LiLa₂Rh₃ intermetallic in R3̄m, no. 166, (202̄5) surface plane | DFT (r2SCAN) | specific surface energy 1.10 J m-2
NaAcTe2 in Fm-3m, (111) surface | r2SCAN+rVV10 | specific surface energy 0.40 J m-2
copper iron sulfide CuFe₂S₆ in Pmn2₁, no. 31, (010) surface plane, spin-paired calculation | r2SCAN+rVV10 | specific surface energy 0.40 J m-2
lithium scandium antimonide LiScSb in F4̄3m, no. 216, (311) surface plane | DFT (r2SCAN) | specific surface energy 0.18 J m-2
IrAuBe₂ intermetallic in Fm3̄m, no. 225, (110) surface plane | DFT (PBE) | specific surface energy 1.54 J m-2
BaSi2P2ON6 in Pmn21, (100) surface, another cut | DFT (r2SCAN) | specific surface energy 1.59 J m-2
chloromagnesite (magnesium chloride), (0001) surface plane | r2SCAN+rVV10 | specific surface energy 0.10 J m-2
LaSF in P4/nmm, (111) surface | r2SCAN+rVV10 | specific surface energy 0.90 J m-2
FeB-type YPt, (100) surface plane | r2SCAN+rVV10 | specific surface energy 1.65 J m-2
lutetium monosilicide in Cmcm, no. 63, (111) surface plane | DFT (PBE) | specific surface energy 1.19 J m-2
thorium rhodium silicide ThRh₂Si₂ in I4/mmm, no. 139, (103) surface plane | DFT (r2SCAN) | specific surface energy 1.57 J m-2
orthorhombic perovskite lanthanum indate, (001) surface plane | r2SCAN+rVV10 | specific surface energy 1.43 J m-2
ThGeSi in I-4m2, (112) surface | r2SCAN+rVV10 | specific surface energy 1.00 J m-2
pre-perovskite PbTiO3 in I4/m, (110) surface | r2SCAN+rVV10 | specific surface energy 0.56 J m-2
lanthanum gallium silicide LaGaSi in I4₁md, no. 109, (110) surface plane | DFT (r2SCAN) | specific surface energy 1.02 J m-2
rubidium thallium fluoride RbTlF₂ in P4/nmm, no. 129, (113) surface plane | r2SCAN+rVV10 (remark: perhaps lowered by a distortion) | specific surface energy 0.29 J m-2
MgHF in Pmn21, (010) surface | r2SCAN+rVV10 | specific surface energy 0.71 J m-2
NiPtBe₂ intermetallic in Fm3̄m, no. 225, (100) surface plane, spin-paired calculation | DFT (PBE) | specific surface energy 2.07 J m-2
Sr₂Pd₂In intermetallic in C2/c, no. 15, (100) surface plane | DFT (r2SCAN) | specific surface energy 0.72 J m-2
Hf₂VIr₃ intermetallic in R3̄m, no. 166, (011̄2) surface plane | DFT (r2SCAN) | specific surface energy 2.49 J m-2
Ba3BiN in P63/mmc, (10-10) surface | r2SCAN+rVV10 | specific surface energy 0.55 J m-2
FeB-type YCu, (101) surface plane | DFT (r2SCAN) | specific surface energy 1.22 J m-2
ThAg₂ intermetallic in P6/mmm, no. 191, (112̄0) surface plane | DFT (PBE) | specific surface energy 1.22 J m-2
CsScF3 in R-3m, (10-11) surface | r2SCAN+rVV10 | specific surface energy 0.29 J m-2